- free-standing 2H-WS₂ monolayer with Mg at the W site: r2SCAN+rVV10 (remark: a lower bound, as the guest's own compounds aren't counted; not checked against measurements) formation energy when neutral (W-rich, with Mg from hcp Mg) 3.17 eV, formation energy when neutral (S-rich, with Mg from hcp Mg) 0.62 eV